low quartz (silica), F–vacancy complex (F_O–Va_Si), charge 0, spin 1/2, about C1 symmetry, nucleus: O with 2 Si at 1.61 to 1.62 Å, 2.52 Å from the atom with the most spin by HSE06 hybrid DFT → oxygen-17 hyperfine interaction tensor eigenvalue closest to zero 7.31 MHz, principal component of A(¹⁷O) with the second-largest magnitude 7.34 MHz, ¹⁷O A-tensor eigenvalue of largest magnitude -23.6 MHz, A_iso^core(¹⁷O) 8.28 MHz
InGaZnO₄ (amorphous), O atom (bonded to 1 In, 1 Ga and 2 Zn; 3.06 Å from the defect) at an O vacancy (charge 0; the missing O was bonded to 1 Ga and 2 Zn; nearest metals Ga at 1.5 Å, Zn at 1.5 Å, Zn at 2.2 Å, Ga at 3.2 Å and Ga at 3.6 Å) by HSE06 on r2SCAN geometries (remark: such values missed their lab check; a learned potential made the glass) → C_Q (e²qQ/h) of ¹⁷O -2.80 MHz
isolated slab with 2 metal-atom layers built from bulk P21/c HfO₂ in the (111) orientation, double-sided H₂O adsorption, 4 per side per 49 Å² cell by HSE06 on r2SCAN+rVV10 geometries (remark: the same calculation in r2SCAN+rVV10 missed its lab check) → surface energy γ (mean of both faces, relative to the crystal and free H2O at 0 K) -0.1 J/m², integral adsorption energy per H₂O, starting from the uncovered film (negative for exothermic uptake) -1.057 eV
(2×1)-reconstructed Si(100) surface with one Si–OH and one Si–H per dimer, all Si–OH on the same side of the row, surface O atom (bonded to H and Si; level with the surface's top heavy atom; one of 4 alike) by HSE06 ΔSCF on r2SCAN+rVV10 geometries → O 1s BE (vs. E_vac, one-point calibration to experiment) 536.57 eV